Formula  Space group  Case  Functional  Remark  Result
HfPt<sub>9</sub>Zn<sub>2</sub>  P4/mmm  neutral missing Pt atom (site 4 of 4), 24 atoms/cell  r²SCAN+SOC  -  density of states within about 0.4 eV of the Fermi energy 0.659 states/eV per atom
Fe<sub>4</sub>Zn<sub>3</sub>  -  thin (001)-oriented layer, approx. thickness: 10 Å, orientation: {100} (parent cubic basis), substitution: Ag for outermost Zn  DFT-r2SCAN  -  work function 4.27 eV
Ag<sub>2</sub>HgSe<sub>2</sub>  P-1  Au on the Ag site, site fraction 1/14  rev-vdW-DF2  doubtful: it includes the strain energy of another functional's geometry  ΔE<sub>sub</sub> 0.06 eV
HfTiAsP  P63mc  neutral Ti interstitial, 32-atom cell  DFT-r2SCAN  -  largest displacement magnitude among host-lattice atoms 0.201 Å
HfO<sub>8</sub>Ti<sub>2</sub>W  C222  neutral missing O atom (next to 1 Hf and 2 Ti), 36 atoms/cell  DFT (LDA)  -  density of states within about 0.4 eV of the Fermi energy 0.600 states/eV per atom; spin polarization near the Fermi level 28.86 %; M<sub>tot</sub> per cell 3.82 Bohr magnetons; largest single-site spin moment (m<sub>max</sub>) 0.617 Bohr magnetons
AuCsSSe<sub>2</sub>(0 0 1) surface  C2/c  3.5 Å thick layer  optB88-vdW  -  VBM depth below vacuum 4.88 eV
HfMgZn  P4/nmm  -  DFT-PBEsol  -  calculated energy gap 0.00 eV
GaRu  P4/mmm  neutral missing Ga atom, 32-atom supercell at -1.5% (001) epitaxial strain  LAK  -  density of states within about 0.4 eV of the Fermi energy 0.882 states/eV per atom
Ca<sub>4</sub>Se<sub>5</sub>Y(1 0 0) surface  I4/m  9.2 Å thick layer  DFT-HSE06  doubtful  density of states within about 0.2 eV of the Fermi energy 0.366 states/eV per atom
Cr3Si-type AsV<sub>3</sub>  -  -  PBEsol+DMFT  -  largest paramagnetic-state d-shell local moment at long times 0.139 Bohr magnetons; max. instantaneous d moment 1.857 Bohr magnetons; quasi-particle mass in units of the bare band mass 1.262
Pt<sub>2</sub>W  Immm  Pb on the W site, site fraction 1/9  DFT-PBEsol  -  density of states within about 0.4 eV of the Fermi energy 0.517 states/eV per atom
stannite Cu<sub>2</sub>SiTe<sub>4</sub>Zn  I-42m  Fe on the Si site, site fraction 1/4  DFT-PBEsol  -  ΔE<sub>sub</sub> 0.82 eV
Hf<sub>2</sub>S<sub>10</sub>SnZr<sub>2</sub>  C2/m  -  rVV10  -  mean atomic volume 23.2 A^3/atom
BaSrZnP2  Cmc21  (010) surface, 8.3 Å film  DFT-PBEsol  -  electron affinity (EA) 1.70 eV
Al<sub>2</sub>Ni  Fm-3m  -  DFT-PBEsol  -  bulk modulus B 120 GPa
LaPd9In2  P4/mmm  neutral Pd vacancy (site 1 of 4), 24-atom cell, from the pure elements  r²SCAN+SOC  doubtful: it includes the strain energy of another functional's geometry  ΔE<sub>f</sub> 1.16 eV
Ca<sub>2</sub>F<sub>8</sub>Rh  C2/m  -  BEEF-vdW  -  net magnetization 0.09 Bohr magnetons per atom
Cu6InSn  P-6m2  Ni substituting for Cu (site 2 of 2), 1 in 18  WC  doubtful  density of states within about 0.4 eV of the Fermi energy 0.308 states/eV per atom
FeMn<sub>2</sub>Ni<sub>3</sub>Pd<sub>2</sub>  P2/m  -  r²SCAN+rVV10  not the ground state  net magnetization 1.73 Bohr magnetons per atom
P<sub>2</sub>TaTi  Pc  -  PET-OMat-S (machine-learned potential)  -  ΔE<sub>f</sub> -0.99 eV/atom
GaPtSi(1 0 1) surface  P4/nmm  10.1 Å thick layer  DFT-r2SCAN  -  work function 4.86 eV
Au<sub>3</sub>Ni(1 1 0) surface  P4/mmm  4.1 Å thick layer  DFT-r2SCAN  doubtful  surface energy γ 1.23 J/m^2
Cu<sub>3</sub>Ir<sub>4</sub>Pd  C222  -  DFT-r2SCAN  -  ΔE<sub>f</sub> 0.13 eV/atom
AgCu<sub>3</sub>O<sub>4</sub>  Fmmm  -  DFT-r2SCAN  -  v<sub>t</sub> (polycrystal) 1.731 km/s; Debye temperature from elastic constants 258.4 K